Calculated properties

DFT-r2SCAN run on rhombohedral Mg₃Zr₂ in R3̄m finished: average Bader charge of Mg = 0.30 e, average Bader charge of Zr = -0.44 e
DFT-r2SCAN run on orthorhombic Mg₄In₅Bi in Pmmm finished: average Bader charge of Mg = 1.37 e, average Bader charge of In = -1.05 e, average Bader charge of Bi = -0.24 e
r2SCAN+U run on tetragonal Sr₂CoTiO₆ in P4/mmm finished: average Bader charge of Sr = 1.63 e, average Bader charge of Co = 1.78 e, average Bader charge of Ti = 2.37 e, average Bader charge of O = -1.24 e
DFT-r2SCAN run on Fe2SnP in Pmmn finished: average Bader charge of Fe = 0.30 e, average Bader charge of Sn = 0.12 e, average Bader charge of P = -0.73 e